DFT results

## PdAu2Bi3 (space group R3m)
r²SCAN results
total magnetic moment per atom: 0.00 μB/atom

## CoF2 (space group C2/m)
r2SCAN+U results
remark: the magnetic order is undecided
total magnetic moment per atom: 0.60 μB/atom

## KGdPd6O8 (space group Pm-3)
r²SCAN results
remark: the magnetic order is undecided
total magnetic moment per atom: 0.44 μB/atom

## BeTa2B6 (space group P6mm)
r²SCAN results
total magnetic moment per atom: 0.00 μB/atom